r²SCAN gives Sr2UAg2S5 (C2/m, No. 12) (remark: doubtful: it includes the strain energy of another functional's geometry) a formation energy per atom of -1.6 eV/atom.
LDA gives Hf3ZrCo4Ni4Zn4 (P-43m) a near-Fermi-level density of states (DOS, window half-width ≈ 0.4 eV) of 0.717 states/eV per atom.